First-principles data

## isolated neutral Cr–Sr diatomic system, lowest-energy state found, separate α and β spatial orbitals
scalar-relativistic ωB97M-V results
remark: unlike r2SCAN's
net number of unpaired spins (1.2 Å apart): 2
net number of unpaired spins (1.3 Å apart): 2
net number of unpaired spins (1.4 Å apart): 2
net number of unpaired spins (1.5 Å apart): 2
net number of unpaired spins (1.6 Å apart): 2
net number of unpaired spins (2.2 Å apart): 6

## TaN (P-6m2), WC-type structure, in biaxial tension in (0001), equal strains in the plane, free along its normal
DFT (r2SCAN) results
strain energy (at 0.8% biaxial strain): 3.5 meV/atom
strain energy (at 2% biaxial strain): 21.5 meV/atom
strain energy (at 4% biaxial strain): 82.2 meV/atom
strain energy (at 6% biaxial strain): 176.7 meV/atom
strain energy (at 8% biaxial strain): 299.9 meV/atom
strain energy (at 10% biaxial strain): 447.2 meV/atom

## C2F + F channel of gas-phase C2F2 dissociation, parent molecule: difluoroacetylene
PBE0-D3(BJ)//ωB97X-D3(BJ) results
remark: not checked against measurements
bond dissociation energy at 0 K: 5.38 eV

## vacuum-separated HfO2 (011) slab containing 6 cation planes and constructed from the non-centrosymmetric orthorhombic structure (space group Pca2_1), polar axis [001], coverage of 3 H2O per 37 Å² on each face, with 1 H⁺ per 37 Å² shifted from the positive face to the negative face
one-shot HSE06 on r2SCAN+rVV10 orbitals and geometries results
remark: not checked against measurements; some molecules are loosely bound and turn easily; sensitive to the arrangement of H
change in ionisation energy from the bare film (from the bulk band edge, mean of both faces): -0.08 eV

## fluorine substituting for oxygen in amorphous InGaZnO4 with a low density of 5.53 g/cm³, host O site (original neighbors: Ga 1.81 Å, Zn 1.92 Å, In 2.13 Å), Fermi level: CBM, references: 1/2 F2, 1/2 O2
DD-PBE0 results
remark: a learned potential made the glass; not checked against measurements; one site in one model
formation energy (charge +1): 0.08 eV
formation energy (charge -1): -0.22 eV

## t-Hf0.5Zr0.5O2 (space group P42/nmc) co-doped with 3.12% Ga and 3.12% Sc on cation sites plus 1.56% compensating V_O per O site, no applied stress, one SQS realization with cell contents Hf15Zr15GaScO63
HSE06 on r2SCAN+rVV10 geometries results
remark: not checked against measurements
highest filled level relative to the polar Pca21 phase's (aligned at the anions): -0.09 eV
lowest empty level relative to the polar Pca21 phase's (aligned at the anions): 0.60 eV

## amorphous multicomponent oxide with In, Ga and Zn cations in a mole ratio of 4:1:1, O atom (neighbours Ga at 1.86 Å (which has 4 O), Ga at 1.99 Å (4 O), In at 2.05 Å (4 O); 2.4 Å from the defect) at an O vacancy holding two H (charge 0; as two H on metals; the missing O was bonded to 3 In and 1 Ga; nearest metals In at 2.2 Å, In at 2.2 Å, In at 2.2 Å, Ga at 2.3 Å and In at 3.1 Å)
DFT (r2SCAN) results
remark: such values missed their lab check; a learned potential made the glass
quadrupole coupling C_Q of ¹⁷O: 4.49 MHz
field-gradient asymmetry η: 0.27

## IrF5* ⟶ IrF4* + F* at the Si-terminated (011) facet of IrSi (lattice constants b < a < c)
harmonic transition-state theory on rev-vdW-DF2 results
remark: this method missed its lab check on barriers
log10 of the forward rate constant in s⁻¹ (200 °C): 11.0
log10 of the forward rate constant in s⁻¹ (300 °C): 11.4
log10 of the forward rate constant in s⁻¹ (400 °C): 11.6
log10 of the backward rate constant in s⁻¹ (300 °C, per site at unit coverages): -5.8

## gaseous NiH(dmap)⁻, doublet, anion of: (1-dimethylamino-2-propoxo)hydridonickel
ωB97X-D3(BJ) results
zero-point energy: 4.802 eV

## 4-atom Cu cluster on H-covered Si(100)-(2×1), each dimer atom bearing one H, lowest-lying isomer found, unreacted with the support
DFT (PBEsol) results
remark: the same calculation in r2SCAN+rVV10 missed its lab check; an atom lies within the surface; includes the cost of raising sunken adatoms to the surface; rests on an intact structure that is metastable against reacting with the surface; the flat form isn't level
binding energy per atom against isolated adatoms (positive if bound): 0.39 eV
energy to detach one atom as an isolated adatom: 0.71 eV

## gaseous SeH(OMe), name: hydrido(methoxo)selenium
ωB97M-V//ωB97X-D3(BJ) results
remark: not checked against measurements
vertical ionization energy: 9.22 eV
adiabatic ionization energy: 8.68 eV
adiabatic electron affinity: 0.54 eV

## pristine InP (110) facet, C atom (bonded to 2 H, O and C) of intact adsorbed EtOH, 0.68 nm⁻² coverage
r2SCAN+rVV10 results
bond length C-H: 1.09 Å
bond length C-O: 1.45 Å
bond length C-C: 1.50 Å
height above the adsorbate-free surface's top heavy atom: 2.4 Å